Computed values

* amorphous Si3N4 with 4.3 F and 4.3 NH per nm², etch step (*N)SiF3 + HF(g) + NH3(g) → *NH + NH3(g) + SiF4(g) (HF breaking the last Si-N back bond, with NH3 as the proton's relay; once the site has reacted with 2 HF), at the Si that starts bonded to F at 1.57, F at 1.58, F at 1.58 and N at 1.67 Å, whose 1.67 Å bond breaks, 1.16 nm² cell: r²SCAN+rVV10 (remark: its edge-sharing tetrahedra may be unusually reactive; one patch of a glass that a learned potential made; one site of one small amorphous model; the surface is metastable, as it has a lower form) length of the new N-H bond in the product 1.01 Å